Simulation summary

Calculations on holes in langasite-type TaGa3Sr3Si2O14 with r2SCAN + SOC (remark: The holes are so heavy that they may hop rather than move in bands, which the calculation assumes) yield a thermoelectric power (TEP) at 600 K with doping of 1e+18 per cubic centimetre of 798 μV/K, a thermoelectric power (TEP) at 600 K with doping of 1e+19 per cubic centimetre of 600 μV/K, a thermoelectric power (TEP) at 600 K with doping of 1e+20 per cubic centimetre of 402 μV/K and a thermoelectric power (TEP) at 600 K with doping of 1e+21 per cubic centimetre of 202 μV/K. With HSE06 + SOC, we obtain for holes in orthorhombic Ba2SiO4 (space group Pnma) a thermoelectric power (TEP) at 600 K with doping of 1e+18 per cubic centimetre of 808 μV/K, a thermoelectric power (TEP) at 600 K with doping of 1e+19 per cubic centimetre of 610 μV/K, a thermoelectric power (TEP) at 600 K with doping of 1e+20 per cubic centimetre of 411 μV/K and a thermoelectric power (TEP) at 600 K with doping of 1e+21 per cubic centimetre of 212 μV/K.